Computed values

Crystal & Symmetry & System & Theory & Remark & Result \\
\hline
trigonal Te & P3121 & interstitial P & HSE06 & - & distance from the P atom to its nearest neighbour, Te (charge +1) 2.44 Å; distance from the P atom to its nearest neighbour, Te (charge 0) 2.41 Å; distance from the P atom to its nearest neighbour, Te (charge -1) 2.42 Å \\
alpha-arsenic telluride & C2/m & P(i) center & DD-RSH-CAM & this charge state isn't settled & distance from the P atom to its nearest neighbour, Te (charge +3) 2.46 Å; distance from the P atom to its nearest neighbour, As (charge -1) 2.41 Å \\